{"formula": "α-cristobalite SiO2(101) with 4.9 single silanols per nm²", "case": "band of the bend of OH bonded to Si (mixed with the Si-O stretch of OH bonded to Si; motion of the slab's own bonds; one mode per cell) at the reacting site before the step O-H* + HfCp(NMe2)3 → O-Hf(NMe2)3* + CpH, 1.6 nm² cell", "xc": "r2SCAN+rVV10", "contribution of the assigned motion to the band [%]": 61}